Relaxed structures from a DFT study of interstitial Au in MgZnO2 (Pmc21)

They can include metastable forms and reference structures, such as a clean host or a free molecule. Learned potentials proposed many of the starting structures, and made any amorphous part.

A periodic cell (AuMg16O32Zn16, charge +1), relaxed in r2SCAN with forces of up to 0.52 eV/Å left:
65
Lattice="-6.5291 5.614 5.1527 -6.5291 5.614 -5.1527 -6.5291 -5.614 5.1527" pbc="T T T"
Mg -6.465 4.697 -2.554
O -8.131 3.776 -2.125
O -4.858 3.78 -1.988
O -9.746 6.544 -2.006
Mg -6.379 0.881 -0.34
Mg -9.808 0.934 -0.159
Zn -8.148 3.844 -0.121
Mg -9.784 6.612 -0.055
Mg -13.017 0.97 -0.029
Mg -3.223 0.967 -0.019
Zn -4.897 3.719 -0.012
Zn -11.401 3.751 -0.023
Zn -11.376 9.378 -0.019
O -8.128 1.885 0.057
Mg -13.04 6.544 0.15
O -4.884 1.827 0.517
O -9.767 4.731 0.543
O -11.369 1.855 0.558
O -13.04 4.626 0.595
O -6.525 4.691 0.589
O -11.392 7.514 0.552
O -12.948 10.363 0.643
Au -7.444 1.455 1.905
Mg -6.454 -1.045 2.53
Zn -11.519 1.832 2.518
Zn -14.672 1.867 2.537
Zn -4.806 1.874 2.532
Mg -13.026 4.56 2.529
Mg -9.82 4.806 2.497
Zn -14.703 7.5 2.546
Zn -11.361 7.575 2.501
Mg -9.754 -0.909 2.577
Mg -3.275 -0.933 2.582
Mg -16.292 4.551 2.596
Mg -6.541 4.639 2.569
O -13.02 6.504 2.878
O -16.321 6.473 3
O -8.126 -1.852 3.12
O -11.332 3.719 3.123
O -4.842 -1.917 3.162
O -13.09 0.927 3.199
O -14.646 3.723 3.189
O -4.907 3.731 3.153
O -9.812 6.607 3.177
O -8.238 4.018 3.331
O -10.049 0.842 3.435
O -6.273 0.75 3.371
Zn -8.942 2.32 3.542
Zn -8.127 -1.9 5.098
Zn -11.377 3.708 5.126
Mg -13.076 0.966 5.158
Zn -14.664 3.744 5.173
Mg -9.905 0.808 5.442
Zn -8.1 3.939 5.389
O -8.236 1.907 5.593
O -8.116 -3.774 5.715
O -14.697 1.869 5.747
O -16.285 4.743 5.74
O -12.996 4.699 5.663
O -9.767 -1.068 5.803
O -11.477 1.875 5.779
O -9.825 4.729 5.78
Zn -11.466 1.846 7.742
Zn -14.683 1.87 7.724
O -13.065 0.899 8.324

A periodic cell (AuMg16O32Zn16, charge +1), relaxed in r2SCAN with forces of up to 0.27 eV/Å left:
65
Lattice="-6.5291 5.614 5.1527 -6.5291 5.614 -5.1527 -6.5291 -5.614 5.1527" pbc="T T T"
Mg -6.532 4.668 -2.543
O -4.885 3.538 -2.086
O -8.163 3.782 -1.968
O -9.792 6.506 -1.994
Zn -11.528 9.381 -0.117
Mg -6.538 0.94 0.049
Mg -3.244 0.955 -0.045
Zn -11.41 3.75 -0.011
Zn -8.162 3.738 0.006
Zn -4.832 3.762 0.049
Mg -9.758 6.513 -0.046
Mg -12.996 6.614 -0.006
Mg -13.003 0.943 0.068
Mg -9.778 0.889 0.073
O -4.88 1.861 0.529
O -13.056 4.725 0.526
O -6.501 4.716 0.534
O -11.391 1.882 0.626
O -8.156 1.861 0.614
O -9.781 4.687 0.617
O -11.303 7.524 0.667
O -13.043 10.309 0.652
Mg -3.266 -0.966 2.542
Zn -14.743 1.845 2.479
Zn -4.872 1.807 2.518
Mg -6.45 4.638 2.499
Mg -13.114 4.662 2.479
Mg -6.578 -0.98 2.609
Zn -11.554 2.05 2.583
Zn -8.031 1.985 2.573
Mg -9.769 4.65 2.582
Zn -11.56 7.2 2.631
Zn -14.706 7.524 2.64
Mg -16.309 4.652 2.664
O -8.149 -2.054 3.098
Au -10.429 -0.261 3.105
O -14.669 3.701 3.083
O -4.887 3.677 3.096
O -9.755 6.581 3.115
O -4.897 -1.836 3.168
O -6.506 0.918 3.182
O -13.132 0.975 3.189
O -11.477 3.903 3.17
O -8.082 3.869 3.163
O -16.298 6.536 3.226
O -13.163 6.458 3.242
O -9.726 1.577 3.42
Zn -14.518 3.762 5.001
Zn -8.195 -1.833 5.079
Zn -8.14 3.764 5.139
Mg -13.078 1.005 5.159
Zn -11.414 3.76 5.152
Mg -9.748 1.064 5.36
O -16.285 4.539 5.544
O -8.141 -3.745 5.658
O -9.776 4.707 5.725
O -9.752 -0.88 5.846
O -11.464 1.901 5.808
O -8.056 1.915 5.821
O -13.033 4.699 5.797
O -14.76 1.927 5.851
Mg -16.207 3.188 6.989
Zn -11.362 1.907 7.784
Zn -14.441 1.65 7.872
O -12.866 0.803 8.417

A periodic cell (AuMg16O32Zn16, charge +1), relaxed in r2SCAN with forces of up to 0.30 eV/Å left:
65
Lattice="-6.5291 5.614 5.1527 -6.5291 5.614 -5.1527 -6.5291 -5.614 5.1527" pbc="T T T"
Mg -6.512 4.668 -2.596
Mg -9.768 4.688 -2.525
O -8.14 3.796 -1.953
O -4.881 3.796 -1.97
O -9.701 6.609 -1.946
Zn -8.146 3.75 0.021
Zn -4.903 3.762 0.002
Mg -9.757 6.639 0.022
Zn -11.425 9.394 0.017
Mg -6.529 0.908 0.09
Mg -9.772 0.957 0.065
Mg -3.301 0.961 0.085
Zn -11.476 3.784 0.063
Mg -13.088 6.697 0.221
O -11.428 1.882 0.542
O -9.805 4.735 0.547
O -8.153 1.875 0.631
O -4.914 1.896 0.643
O -6.528 4.703 0.632
O -13.064 10.341 0.586
O -13.085 4.753 0.708
O -11.372 7.534 0.672
Zn -11.438 1.829 2.53
Zn -14.616 1.869 2.503
Mg -9.855 4.659 2.514
Mg -9.73 -0.96 2.626
Zn -8.272 2.01 2.589
Zn -4.751 2.067 2.599
Mg -6.537 4.674 2.597
Mg -13.057 4.671 2.679
Zn -14.663 7.538 2.657
Zn -11.478 7.537 2.651
O -4.888 -2.055 3.083
O -8.158 -2.033 3.117
Au -5.877 -0.237 3.125
O -14.697 3.723 3.106
O -11.418 3.698 3.108
O -13.041 0.911 3.178
O -9.801 0.94 3.194
O -8.223 3.892 3.18
O -4.831 3.921 3.186
O -13.07 6.552 3.243
O -9.97 6.437 3.281
O -16.204 6.473 3.259
O -6.579 1.595 3.433
Zn -14.837 3.789 5.025
Zn -11.305 3.788 5.048
Mg -6.533 -4.639 5.12
Zn -8.112 -1.822 5.098
Mg -13.076 0.918 5.126
Mg -9.838 1.016 5.159
Zn -8.173 3.782 5.158
O -13.072 4.559 5.569
O -8.163 -3.73 5.681
O -9.783 -0.875 5.691
O -11.528 1.93 5.832
O -8.251 1.932 5.837
O -16.332 4.717 5.814
O -9.794 4.715 5.822
O -14.606 1.946 5.866
Mg -13.155 3.201 7.014
Mg -9.721 -0.936 7.646
Zn -11.271 1.606 7.793
Zn -14.928 1.673 7.883
O -13.079 0.995 8.278

A periodic cell (AuMg40O80Zn40, charge +3), relaxed in r2SCAN:
161
Lattice="13.0582 0 0 6.5291 5.614 -10.3053 6.5291 11.228 5.1527" pbc="T T T"
Mg 16.408 4.635 -7.756
Zn 11.226 7.659 -7.772
Mg 19.567 10.264 -7.785
Mg 9.731 10.352 -7.753
Mg 6.571 4.679 -7.718
Mg 9.862 4.676 -7.731
Zn 8.119 7.505 -7.748
Zn 17.949 7.507 -7.743
Zn 14.768 7.687 -7.749
Mg 13.037 10.331 -7.717
Mg 16.347 10.362 -7.735
Au 13.642 5.224 -7.265
O 21.195 9.384 -7.154
O 19.573 12.143 -7.173
O 9.759 6.546 -7.133
O 16.269 6.52 -7.126
O 6.494 6.551 -7.128
O 17.933 9.375 -7.149
O 11.363 9.491 -7.134
O 14.715 9.497 -7.119
O 13.046 12.195 -7.111
O 16.357 12.219 -7.091
O 22.796 12.209 -7.109
O 12.937 7.04 -6.999
Zn 11.425 3.746 -5.215
Zn 8.174 3.763 -5.15
Mg 6.514 6.593 -5.151
Mg 9.758 6.607 -5.156
Zn 8.148 9.371 -5.164
Zn 17.935 9.366 -5.156
Zn 11.38 9.453 -5.154
Mg 19.565 12.11 -5.242
Mg 22.798 12.243 -5.153
Zn 14.668 15.001 -5.159
Zn 17.853 15.047 -5.232
Zn 21.343 15.027 -5.249
Zn 24.53 14.994 -5.173
Zn 4.94 3.743 -5.132
Zn 14.759 3.694 -5.096
Mg 16.314 6.596 -5.131
Zn 14.701 9.445 -5.13
Mg 13.047 12.226 -5.146
Mg 16.355 12.249 -5.129
Mg 13.002 6.771 -4.98
O 13.088 4.768 -4.713
O 6.548 4.722 -4.551
O 9.835 4.716 -4.596
O 16.328 4.703 -4.588
O 8.135 7.505 -4.563
O 17.943 7.496 -4.568
O 14.715 7.552 -4.56
O 11.384 13.124 -4.556
O 14.705 13.125 -4.551
O 22.88 15.955 -4.556
O 11.328 7.581 -4.529
O 19.568 10.311 -4.547
O 9.734 10.386 -4.531
O 13.04 10.35 -4.549
O 16.349 10.381 -4.53
O 21.077 13.167 -4.461
O 19.639 15.862 -4.451
O 13.063 15.96 -4.535
O 16.316 15.96 -4.55
O 18.067 13.188 -4.442
Mg 19.55 14.193 -3.32
Zn 11.41 1.874 -2.608
Zn 14.684 1.851 -2.583
Mg 6.535 4.683 -2.574
Mg 9.783 4.667 -2.61
Mg 13.06 4.651 -2.64
Mg 16.342 4.664 -2.593
Zn 8.137 7.507 -2.577
Zn 14.703 7.489 -2.567
Zn 17.958 7.504 -2.577
Mg 9.829 10.202 -2.575
Mg 16.277 10.22 -2.571
Mg 13.05 10.28 -2.576
Mg 19.565 10.27 -2.585
Zn 11.483 13.117 -2.582
Zn 14.623 13.134 -2.573
Zn 4.916 1.877 -2.537
Zn 8.127 1.886 -2.542
Zn 11.378 7.484 -2.546
Zn 21.422 12.764 -2.502
Zn 17.681 12.924 -2.413
O 11.429 3.762 -2.054
O 14.69 3.753 -2.067
O 13.045 6.518 -2.07
O 19.562 12.248 -2.06
O 21.276 14.755 -2.089
O 18.037 14.86 -2.067
O 4.907 3.763 -1.992
O 8.162 3.767 -1.985
O 9.758 6.53 -1.985
O 16.328 6.534 -2.001
O 6.519 6.554 -1.966
O 11.45 9.347 -1.975
O 14.656 9.348 -1.986
O 8.153 9.405 -1.983
O 17.937 9.393 -1.981
O 13.055 12.144 -1.959
O 11.471 14.98 -1.974
O 14.746 15 -1.99
O 9.948 12.049 -1.888
O 16.146 12.052 -1.877
Zn 11.409 3.769 -0.05
Zn 14.679 3.766 -0.056
Mg 13.048 6.564 -0.077
Mg 3.232 0.991 -0.019
Mg 9.792 0.992 -0.02
Mg 13.039 0.981 -0.024
Zn 4.891 3.774 -0.007
Zn 8.153 3.782 -0.004
Mg 6.519 6.581 0.009
Mg 9.773 6.581 -0.017
Mg 16.32 6.579 -0.03
Zn 8.158 9.356 0.009
Zn 11.436 9.363 0.001
Zn 14.681 9.366 -0.007
Zn 17.945 9.353 0.01
Mg 13.056 12.197 0.006
Mg 19.573 12.187 -0.024
Mg 6.515 0.959 0.064
Mg 9.847 12.15 0.083
Mg 16.26 12.167 0.094
O 13.046 4.703 0.549
O 11.428 7.47 0.549
O 14.669 7.471 0.537
O 17.939 13.1 0.53
O 21.224 13.061 0.544
O 1.608 1.893 0.569
O 4.873 1.874 0.588
O 8.153 1.879 0.612
O 11.411 1.893 0.584
O 3.24 4.708 0.578
O 6.52 4.704 0.615
O 9.796 4.713 0.598
O 8.154 7.482 0.601
O 17.939 7.477 0.594
O 9.799 10.28 0.623
O 13.057 10.325 0.601
O 16.312 10.291 0.619
O 19.58 10.329 0.571
O 11.445 13.106 0.63
O 14.659 13.124 0.626
Zn 11.436 7.5 2.515
Zn 14.659 7.492 2.504
Mg 19.584 10.281 2.548
Zn 4.876 7.496 2.579
Zn 8.156 7.502 2.588
Mg 9.781 10.271 2.577
Mg 13.063 10.301 2.552
Mg 16.333 10.276 2.571
O 14.682 9.372 3.14
O 19.569 12.156 3.149
O 8.152 9.388 3.171
O 11.444 9.381 3.16
O 17.959 9.384 3.162
O 9.791 12.147 3.161
O 16.311 12.154 3.16
O 13.055 12.129 3.254

A periodic cell (AuMg40O80Zn40, charge +1), relaxed in r2SCAN with forces of up to 0.10 eV/Å left:
161
Lattice="13.0582 0 0 6.5291 5.614 -10.3053 6.5291 11.228 5.1527" pbc="T T T"
Zn 8.185 7.493 -7.755
Mg 9.788 10.293 -7.762
Mg 16.296 4.648 -7.749
Mg 6.54 4.69 -7.708
Mg 9.786 4.657 -7.723
Mg 13.013 4.698 -7.652
Zn 11.398 7.501 -7.738
Zn 18.019 7.534 -7.657
Mg 13.063 10.265 -7.708
Mg 16.326 10.284 -7.712
Mg 19.591 10.281 -7.742
Zn 14.624 7.538 -7.64
O 16.322 6.54 -7.25
O 11.408 9.385 -7.161
O 21.23 9.374 -7.179
O 13.059 12.163 -7.156
O 19.614 12.162 -7.178
O 6.565 6.544 -7.122
O 9.79 6.528 -7.122
O 13.017 6.56 -7.087
O 14.7 9.406 -7.086
O 17.959 9.404 -7.114
O 16.337 12.15 -7.085
O 22.849 12.172 -7.141
Zn 4.896 3.728 -5.188
Zn 14.673 3.731 -5.162
Mg 16.323 6.548 -5.249
Mg 6.55 6.569 -5.165
Mg 9.799 6.562 -5.153
Zn 8.178 9.338 -5.201
Zn 11.41 9.341 -5.181
Mg 13.054 12.173 -5.194
Mg 19.588 12.162 -5.22
Mg 22.84 12.16 -5.165
Zn 14.705 14.982 -5.172
Zn 17.916 14.992 -5.172
Zn 11.418 3.733 -5.118
Zn 8.148 3.759 -5.146
Mg 13.038 6.569 -5.129
Zn 14.72 9.38 -5.078
Zn 17.926 9.381 -5.117
Mg 16.327 12.179 -5.084
Zn 20.968 14.85 -4.927
Zn 24.569 14.924 -4.936
O 17.947 7.451 -4.659
O 6.507 4.696 -4.576
O 13.055 4.686 -4.557
O 16.318 4.683 -4.609
O 14.706 7.446 -4.645
O 8.171 7.473 -4.574
O 11.415 7.479 -4.555
O 9.791 10.302 -4.564
O 13.029 10.318 -4.607
O 19.613 10.308 -4.629
O 11.416 13.056 -4.559
O 14.656 13.107 -4.615
O 17.996 13.111 -4.616
O 22.817 15.932 -4.617
O 9.785 4.692 -4.542
O 16.332 10.319 -4.454
O 21.211 13.008 -4.503
O 16.303 15.94 -4.546
O 13.073 15.955 -4.542
O 19.498 15.98 -4.465
Zn 14.686 7.422 -2.664
Zn 17.963 7.4 -2.691
Mg 13.015 10.275 -2.652
Mg 19.646 10.292 -2.687
Zn 11.355 1.827 -2.551
Zn 4.902 1.867 -2.579
Zn 14.678 1.871 -2.587
Mg 6.522 4.639 -2.605
Mg 13.051 4.636 -2.58
Mg 16.322 4.641 -2.622
Mg 9.79 4.651 -2.571
Zn 8.176 7.467 -2.594
Zn 11.431 7.486 -2.57
Mg 9.798 10.26 -2.597
Zn 14.638 13.133 -2.637
Zn 18.002 13.135 -2.635
Zn 8.169 1.868 -2.543
Zn 11.424 13.055 -2.539
Zn 21.209 13.055 -2.508
Mg 16.319 10.281 -2.408
O 14.601 9.298 -2.16
O 18.051 9.304 -2.16
O 16.319 12.271 -2.143
O 11.414 14.976 -2.06
O 4.891 3.749 -2.004
O 11.42 3.732 -1.996
O 14.694 3.748 -2.008
O 8.149 3.763 -1.985
O 6.541 6.511 -1.994
O 9.802 6.524 -1.971
O 13.058 6.509 -1.987
O 16.331 6.518 -2.024
O 8.169 9.356 -2.007
O 11.418 9.368 -1.987
O 9.795 12.124 -1.955
O 13.064 12.127 -1.971
O 19.564 12.117 -1.965
O 14.675 14.991 -1.982
O 17.938 14.983 -1.954
O 21.196 14.975 -2.023
O 9.753 1.042 -1.687
Zn 18.448 9.087 -0.329
O 16.128 10.413 -0.253
Zn 14.505 9.287 -0.188
Mg 16.29 12.349 -0.184
Mg 16.343 6.58 -0.057
Mg 3.26 0.963 -0.021
Mg 6.499 0.99 0.023
Mg 13.069 0.987 -0.012
Zn 4.884 3.753 -0.009
Zn 8.16 3.752 -0.002
Zn 11.446 3.766 -0.008
Zn 14.702 3.755 -0.011
Mg 6.612 6.466 -0.023
Mg 9.831 6.551 -0.004
Mg 13.073 6.561 -0.011
Zn 8.282 9.315 -0.026
Zn 11.433 9.351 0
Mg 9.798 12.177 0.018
Mg 13.078 12.174 0.009
Mg 19.568 12.159 0.006
Mg 9.791 1.143 0.312
O 18.043 7.392 0.538
O 1.645 1.873 0.565
O 4.864 1.88 0.584
O 3.264 4.726 0.579
O 6.527 4.653 0.628
O 9.8 4.686 0.614
O 13.076 4.704 0.592
O 8.194 7.446 0.583
O 11.447 7.472 0.588
O 14.711 7.49 0.561
O 9.829 10.313 0.613
O 13.05 10.305 0.624
O 19.7 10.268 0.583
O 11.438 13.088 0.575
O 14.69 13.108 0.619
O 17.927 13.062 0.606
O 21.206 13.078 0.569
O 8.08 1.913 0.682
O 11.503 1.917 0.662
Au 16.939 9.922 1.457
Zn 4.902 7.422 2.545
Zn 14.701 7.539 2.546
Zn 8.196 7.476 2.582
Zn 11.428 7.486 2.586
Mg 6.544 10.279 2.571
Mg 9.788 10.275 2.574
Mg 13.047 10.273 2.59
O 8.151 9.366 3.153
O 11.411 9.375 3.158
O 17.898 9.39 3.235
O 9.785 12.147 3.157
O 13.058 12.141 3.2
O 19.567 12.138 3.165
O 14.567 9.329 3.377
Mg 16.14 10.37 3.721

A periodic cell (AuMg40O80Zn40, charge +2, atomic moments summing to 0.9 μB), relaxed in r2SCAN:
161
Lattice="13.0582 0 0 6.5291 5.614 -10.3053 6.5291 11.228 5.1527" pbc="T T T"
Zn 11.259 7.647 -7.756
Zn 14.796 7.685 -7.75
Mg 19.577 10.268 -7.773
Mg 6.566 4.684 -7.718
Mg 9.863 4.666 -7.732
Mg 16.385 4.652 -7.75
Zn 8.144 7.503 -7.737
Zn 17.97 7.513 -7.74
Mg 9.739 10.35 -7.741
Mg 13.042 10.32 -7.708
Mg 16.353 10.363 -7.726
Au 13.666 5.274 -7.258
O 19.573 12.146 -7.162
O 9.778 6.537 -7.126
O 16.316 6.544 -7.129
O 6.517 6.553 -7.123
O 17.945 9.388 -7.144
O 21.203 9.386 -7.145
O 11.365 9.494 -7.127
O 14.725 9.502 -7.115
O 13.046 12.192 -7.111
O 16.354 12.221 -7.087
O 22.8 12.208 -7.103
O 12.971 7.097 -6.965
Zn 17.849 15.044 -5.259
Zn 21.334 15.027 -5.254
Zn 8.17 3.764 -5.15
Zn 11.434 3.754 -5.215
Mg 6.518 6.591 -5.151
Mg 9.769 6.6 -5.151
Zn 8.154 9.368 -5.154
Zn 17.936 9.365 -5.152
Mg 19.563 12.12 -5.226
Zn 14.669 15 -5.157
Zn 24.525 14.994 -5.169
Zn 4.924 3.75 -5.139
Zn 14.706 3.72 -5.1
Mg 16.314 6.593 -5.14
Zn 11.388 9.437 -5.148
Zn 14.697 9.427 -5.129
Mg 13.048 12.215 -5.145
Mg 16.352 12.244 -5.124
Mg 22.8 12.24 -5.145
Mg 13.013 6.739 -4.972
O 9.827 4.711 -4.588
O 16.313 4.699 -4.588
O 13.06 4.751 -4.613
O 8.141 7.498 -4.56
O 17.945 7.492 -4.565
O 11.391 13.12 -4.556
O 19.607 15.83 -4.557
O 16.311 15.958 -4.553
O 22.879 15.953 -4.557
O 6.539 4.72 -4.549
O 14.721 7.544 -4.538
O 11.338 7.568 -4.514
O 13.044 10.345 -4.536
O 19.571 10.312 -4.546
O 9.741 10.382 -4.525
O 16.346 10.375 -4.526
O 14.7 13.122 -4.55
O 21.085 13.164 -4.466
O 13.061 15.958 -4.536
O 18.055 13.182 -4.449
Mg 19.53 14.257 -3.315
Zn 11.409 1.877 -2.606
Zn 14.685 1.86 -2.583
Mg 13.051 4.646 -2.597
Mg 6.53 4.682 -2.572
Mg 9.783 4.665 -2.606
Mg 16.334 4.661 -2.594
Zn 8.14 7.503 -2.573
Zn 17.957 7.501 -2.575
Mg 9.826 10.205 -2.569
Mg 16.274 10.211 -2.568
Mg 13.05 10.275 -2.566
Mg 19.565 10.272 -2.584
Zn 11.475 13.12 -2.578
Zn 14.623 13.131 -2.569
Zn 4.914 1.878 -2.537
Zn 8.129 1.885 -2.54
Zn 11.383 7.479 -2.535
Zn 14.703 7.48 -2.549
Zn 21.407 12.789 -2.503
Zn 17.685 12.913 -2.42
O 18.005 14.835 -2.065
O 21.265 14.763 -2.089
O 4.902 3.765 -1.99
O 8.158 3.768 -1.985
O 11.415 3.755 -2.026
O 14.691 3.751 -2.04
O 9.757 6.526 -1.976
O 13.045 6.518 -2.038
O 16.333 6.528 -1.991
O 6.519 6.552 -1.962
O 11.445 9.347 -1.967
O 14.655 9.343 -1.972
O 8.149 9.401 -1.983
O 17.939 9.389 -1.98
O 13.049 12.145 -1.957
O 19.559 12.235 -2.048
O 11.46 14.989 -1.982
O 14.736 15 -1.991
O 16.143 12.042 -1.881
O 9.936 12.054 -1.895
Mg 13.048 6.565 -0.056
Mg 3.242 0.988 -0.015
Mg 9.797 0.989 -0.016
Mg 13.048 0.98 -0.02
Zn 4.894 3.765 -0.001
Zn 8.154 3.776 -0.002
Zn 11.409 3.763 -0.029
Zn 14.685 3.76 -0.034
Mg 6.519 6.575 0.012
Mg 9.77 6.578 -0.012
Mg 16.324 6.574 -0.023
Zn 8.154 9.356 0.009
Zn 11.434 9.363 0.009
Zn 14.675 9.362 0.009
Zn 17.945 9.354 0.011
Mg 13.051 12.196 0.009
Mg 19.571 12.192 -0.019
Mg 6.52 0.939 0.066
Mg 9.837 12.161 0.075
Mg 16.259 12.166 0.088
O 14.675 7.466 0.546
O 17.932 13.096 0.536
O 21.22 13.073 0.548
O 1.617 1.886 0.577
O 4.882 1.867 0.593
O 8.157 1.876 0.603
O 11.42 1.885 0.583
O 3.248 4.708 0.591
O 6.521 4.701 0.622
O 9.794 4.713 0.608
O 13.049 4.701 0.562
O 8.151 7.481 0.604
O 11.423 7.467 0.551
O 17.942 7.477 0.598
O 9.792 10.289 0.614
O 13.054 10.327 0.609
O 16.311 10.291 0.619
O 19.578 10.331 0.574
O 11.439 13.11 0.626
O 14.656 13.121 0.625
Zn 11.433 7.497 2.518
Zn 14.661 7.49 2.514
Mg 19.582 10.285 2.549
Zn 4.877 7.496 2.584
Zn 8.154 7.501 2.592
Mg 9.772 10.276 2.566
Mg 13.061 10.3 2.563
Mg 16.335 10.277 2.571
O 11.427 9.38 3.128
O 14.688 9.37 3.128
O 8.147 9.39 3.17
O 17.96 9.384 3.163
O 9.789 12.147 3.164
O 13.053 12.134 3.247
O 16.311 12.152 3.163
O 19.572 12.158 3.154

A periodic cell (AuMg40O80Zn40, charge +1), relaxed in r2SCAN with forces of up to 0.23 eV/Å left:
161
Lattice="13.0582 0 0 6.5291 5.614 -10.3053 6.5291 11.228 5.1527" pbc="T T T"
Mg 9.818 4.66 -7.751
Mg 13.046 4.654 -7.758
Mg 9.746 10.164 -7.768
Mg 6.577 4.677 -7.665
Mg 16.282 4.69 -7.656
Zn 8.156 7.446 -7.735
Zn 11.435 7.491 -7.749
Zn 14.683 7.486 -7.735
Zn 17.947 7.48 -7.714
Mg 13.044 10.309 -7.713
Mg 16.318 10.26 -7.733
Mg 19.576 10.251 -7.736
O 13.049 6.521 -7.157
O 21.186 9.315 -7.15
O 14.672 9.37 -7.168
O 6.521 6.538 -7.11
O 9.808 6.525 -7.147
O 16.312 6.557 -7.103
O 11.418 9.375 -7.141
O 17.945 9.363 -7.147
O 16.38 12.129 -7.121
O 19.565 12.124 -7.129
O 22.61 11.977 -6.929
O 13.338 12.07 -6.835
Zn 4.921 3.715 -5.209
Zn 11.419 3.735 -5.164
Zn 14.655 3.736 -5.169
Mg 13.04 6.549 -5.19
Mg 9.798 6.551 -5.177
Zn 11.422 9.328 -5.152
Zn 14.699 9.328 -5.193
Zn 8.187 9.36 -5.168
Zn 17.968 9.367 -5.158
Mg 16.375 12.183 -5.158
Mg 19.62 12.188 -5.161
Zn 17.962 14.97 -5.17
Zn 21.204 14.972 -5.153
Zn 8.197 3.735 -5.134
Mg 6.538 6.58 -5.144
Mg 16.33 6.57 -5.127
Zn 14.715 14.969 -5.121
Mg 9.807 12.16 -5.02
Zn 24.465 15.186 -4.872
Mg 13.229 12.044 -4.823
O 16.336 4.65 -4.665
O 11.53 13.125 -4.678
O 6.533 4.677 -4.614
O 13.047 4.688 -4.561
O 11.42 7.448 -4.573
O 8.183 7.476 -4.593
O 14.666 7.455 -4.624
O 17.967 7.488 -4.59
O 16.31 10.311 -4.579
O 19.615 10.317 -4.581
O 17.994 13.094 -4.564
O 16.343 15.936 -4.571
O 19.582 15.935 -4.576
O 9.806 4.693 -4.539
O 9.816 10.279 -4.497
O 14.795 13.116 -4.479
O 21.237 13.107 -4.538
O 13.131 15.966 -4.477
O 22.775 15.978 -4.48
O 13.067 10.176 -4.45
Mg 16.331 4.592 -2.705
Zn 14.629 7.487 -2.663
Zn 4.912 1.85 -2.616
Zn 8.168 1.861 -2.589
Zn 11.425 1.88 -2.562
Zn 14.72 1.892 -2.601
Mg 6.529 4.629 -2.643
Mg 9.785 4.654 -2.569
Mg 13.046 4.652 -2.594
Zn 8.182 7.484 -2.618
Zn 11.407 7.46 -2.592
Zn 17.971 7.488 -2.598
Mg 16.322 10.263 -2.616
Mg 19.61 10.275 -2.621
Zn 11.454 13.092 -2.566
Zn 17.977 13.084 -2.575
Zn 21.217 13.101 -2.558
Mg 9.797 10.229 -2.541
Mg 13.067 10.175 -2.493
Zn 14.785 13.111 -2.499
O 16.287 6.484 -2.228
O 6.557 6.501 -2.077
O 17.97 9.389 -2.075
O 13.089 12.113 -2.062
O 11.432 14.977 -2.075
O 4.897 3.739 -2.037
O 8.147 3.742 -2.003
O 11.418 3.759 -1.984
O 14.697 3.769 -2.028
O 9.783 6.523 -1.967
O 13.046 6.522 -1.988
O 14.733 9.328 -1.968
O 8.149 9.351 -1.974
O 9.829 12.137 -2.023
O 19.606 12.129 -1.975
O 14.73 14.986 -1.966
O 17.958 14.965 -1.998
O 21.192 14.974 -1.995
O 11.415 9.326 -1.947
O 16.368 12.107 -1.936
Mg 16.166 6.471 -0.324
Mg 6.572 6.544 -0.121
Zn 17.97 9.448 -0.105
Mg 3.277 0.968 -0.019
Mg 6.521 0.967 -0.018
Mg 9.77 0.99 0.002
Mg 13.069 0.981 0.013
Zn 11.406 3.739 0.004
Zn 14.652 3.714 -0.039
Zn 4.892 3.763 -0.04
Zn 8.134 3.754 -0.004
Mg 13.007 6.546 -0.024
Mg 9.782 6.562 -0.005
Zn 8.146 9.35 0.007
Zn 11.413 9.345 0.033
Zn 14.728 9.335 0.016
Mg 9.802 12.169 -0.028
Mg 13.083 12.161 -0.047
Mg 16.348 12.16 0.032
Mg 19.594 12.197 -0.015
O 17.935 7.484 0.074
O 3.225 4.685 0.532
O 14.66 7.429 0.531
O 11.448 13.063 0.531
O 1.649 1.859 0.582
O 4.897 1.889 0.566
O 8.139 1.88 0.579
O 11.42 1.852 0.593
O 6.507 4.732 0.609
O 9.773 4.696 0.598
O 13.047 4.684 0.593
O 8.139 7.463 0.601
O 11.405 7.465 0.592
O 9.776 10.307 0.606
O 13.077 10.295 0.573
O 16.352 10.285 0.64
O 19.582 10.324 0.61
O 14.701 13.067 0.565
O 17.968 13.084 0.6
O 21.238 13.077 0.563
Au 17.221 7.055 1.888
Zn 14.592 7.489 2.547
Zn 8.28 7.472 2.566
Zn 11.446 7.484 2.575
Mg 9.794 10.271 2.582
Mg 13.071 10.279 2.556
Mg 16.354 10.258 2.611
Mg 19.647 10.403 2.562
O 11.435 9.37 3.141
O 8.135 9.356 3.175
O 14.702 9.352 3.154
O 9.804 12.147 3.157
O 13.063 12.142 3.16
O 16.322 12.142 3.18
O 19.622 12.225 3.196
O 18.049 9.624 3.382
Zn 5.65 7.902 3.606
